ZrTiSn (I4/mmm) was studied in DFT (r2SCAN), where its ΔH$_{f}$ equals -0.5 eV atom⁻¹.

Within DFT (r2SCAN), Ca$_{2}$Au$_{4}$SnGe$_{3}$ (P-4m2) is found to have a volumetric mass density of 9.35 g cm⁻³.